Computed values

## ordered NbGa0.5Al1.5 (R-3m, rhombohedral), at 9 GPa
MACE-MPA-0 (machine-learned potential) results
lowest optical phonon at the zone centre (negative if imaginary): 72.57 cm⁻¹

## TaW3 (P4/mmm)
GGA-PBEsol results
resistivity at 300 K: 3.9 μΩ cm

## IrGe (P63/mmc, hexagonal)
r²SCAN results
density of states within about 0.4 eV of the Fermi level: 0.361 states/eV per atom
highest zone-centre vibration of the computed cell: 226.4 cm⁻¹

## V2HfTaN4 (Pmm2, orthorhombic)
PBEsol+DMFT results
largest lasting moment of a d shell in the paramagnet: 0.393 μB
largest instantaneous moment of a d shell: 1.729 μB
mass enhancement of the quasiparticles: 1.321

## B2NP (P3m1, trigonal)
PET-OMAD-S (machine-learned potential) results
formation energy: -0.35 eV per atom

## PbHgAu2Te4 (I-42m, tetragonal)
r²SCAN results
formation energy: -0.10 eV per atom

## TaHfGe (Fmmm, orthorhombic)
GGA-PBEsol results
remark: without LO-TO splitting
highest zone-center phonon frequency: 285 cm⁻¹

## AlHg2KS4 (I222, orthorhombic), at 0.5 GPa
mBEEF results
volume: 26.9 Å³ per atom